Task: estimate the DFT-PBEsol result for monoclinic MgCd₂AsClI₂ (space group #6) (remark: doubtful).
Answer: total (electronic + ionic) dielectric constant 8.6

Q: What does DFT-r2SCAN give for orthorhombic Mg₃Hf₂TiIr₃Al₃ (space group #44) (+0.75% (001) biaxial strain)?
A: The total (electronic + ionic) dielectric constant is 35.1.

Q: What does DFT-r2SCAN give for Ga2AlP2As (space group Cm) (-0.8% uniaxial strain along [100])?
A: The total (electronic + ionic) dielectric constant is 11.2.

Task: estimate the DFT-PBEsol result for MgCdSe2 (space group P-4m2) (-1.5% biaxial strain in the (100) plane) (remark: doubtful).
Answer: total (electronic + ionic) dielectric constant 8.8

Task: estimate the DFT-PBEsol result for tetragonal PbSi₄C₅ (space group #82).
Answer: total (electronic + ionic) dielectric constant 12.6

Q: What does r2SCAN+D3(BJ) give for tetragonal NaMg₂AlS₄ (space group #121) ((100) in-plane biaxial strain of +2.4%, no out-of-plane cell relaxation)?
A: The total (electronic + ionic) dielectric constant is 6.6.

Task: estimate the DFT-PBEsol result for triclinic BeZnSi₂SbP₃ (space group #1) (remark: doubtful).
Answer: total (electronic + ionic) dielectric constant 13.3

Task: estimate the DFT-PBEsol result for BeAl2Te3Se (space group P1) (+3% uniaxial strain along [100], other dimensions held).
Answer: total (electronic + ionic) dielectric constant 10.1

Task: estimate the DFT-PBEsol result for monoclinic Cd₂SrWO₆ (space group #12).
Answer: total (electronic + ionic) dielectric constant 63.1

Task: estimate the DFT-r2SCAN result for monoclinic NaAl₂S₃I (space group #8) (-2.25% (001) biaxial strain).
Answer: total (electronic + ionic) dielectric constant 6.4

Q: What does DFT-r2SCAN give for monoclinic MgGa₄O₇ (space group #15) (P = 6 GPa)?
A: The total (electronic + ionic) dielectric constant is 19.1.

Task: estimate the DFT-r2SCAN result for cubic Be₃ZnTe₄ (space group #215).
Answer: total (electronic + ionic) dielectric constant 8.8

Task: estimate the DFT-PBEsol result for SrPtO3 (space group Cmcm) (remark: doubtful).
Answer: total (electronic + ionic) dielectric constant 12.7

Q: What does DFT-PBEsol give for tetragonal LiBaSH (space group #129) (remark: doubtful: two programs disagree under PBEsol)?
A: The total (electronic + ionic) dielectric constant is 35.7.

Q: What does DFT-r2SCAN give for rhombohedral RbNa₂BiBr₆ (space group #146)?
A: The total (electronic + ionic) dielectric constant is 7.6.

Task: estimate the DFT-PBEsol result for triclinic Cu₂InAlSeS₃ (space group #1) (remark: doubtful).
Answer: total (electronic + ionic) dielectric constant 11.4

Q: What does DFT-r2SCAN give for monoclinic Y₂ScCuAg₂O₆ (space group #5)?
A: The total (electronic + ionic) dielectric constant is 11.3.

Task: estimate the DFT-PBEsol result for cubic LiCaCoH₆ (space group #216) (+2% (110) biaxial strain).
Answer: total (electronic + ionic) dielectric constant 12.0

Q: What does DFT-r2SCAN give for CdTe (cadmium(II) telluride) (uniaxially strained by +1.5% along [110]) (remark: doubtful)?
A: The total (electronic + ionic) dielectric constant is 10.8.
As measured, unstrained CdTe (zincblende, F-43m) has a static permittivity of 10.2 (300 K).

Q: What does DFT-PBEsol give for MgCdS2 (space group I-42d)?
A: The total (electronic + ionic) dielectric constant is 7.9.

Task: estimate the DFT-PBEsol result for YInSc2Ga2N6 (space group Cm) (on the lattice of YInSc2Al2N6).
Answer: total (electronic + ionic) dielectric constant 50.2

Q: What does DFT-r2SCAN give for Rb2CaMgAs2 (space group P-4m2)?
A: The total (electronic + ionic) dielectric constant is 11.1.

Q: What does DFT-r2SCAN give for In2Al2P3As (space group R3m) (+1% uniaxial strain along [0001])?
A: The total (electronic + ionic) dielectric constant is 11.4.

Q: What does DFT-r2SCAN give for tetragonal BeMgCd₂Se₄ (space group #111)?
A: The total (electronic + ionic) dielectric constant is 8.9.